{"formula": "monoclinic hafnia", "sg": "P21/c, monoclinic", "case": "Sc_Hf-v_O, charge 0, spin 1/2, on the O site with 3 Hf at a mean 2.08 Å, about C1 symmetry, nucleus: Hf with 6 O at 2.03 to 2.22 Å, with the most spin", "xc": "HSE06", "remark": "hardly checked against measurements for such a metal; the orbital term is left out, and may be large; the isotropic part lacks core polarization", "hafnium-177 hyperfine interaction tensor eigenvalue closest to zero [MHz]": 159, "hafnium-177 hyperfine interaction tensor eigenvalue with the middle absolute value [MHz]": 164, "largest-magnitude principal value of the ¹⁷⁷Hf hyperfine tensor [MHz]": 202}
{"formula": "HfSiO4", "sg": "I41/amd", "case": "F on O's site next to N on O's site, charge -1, spin 1/2, about Cs symmetry, nucleus: Hf with 1 N at 2.08 Å, 6 O at 2.11 to 2.32 Å and 1 F at 2.29 Å, 3.37 Å from the atom with the most spin", "xc": "HSE06", "remark": "this charge is never the stable one; the isotropic part lacks core polarization", "hafnium-177 hyperfine interaction tensor eigenvalue closest to zero [MHz]": 29.4, "hafnium-177 hyperfine interaction tensor eigenvalue with the middle absolute value [MHz]": 29.9, "largest-magnitude principal value of the ¹⁷⁷Hf hyperfine tensor [MHz]": 34.4}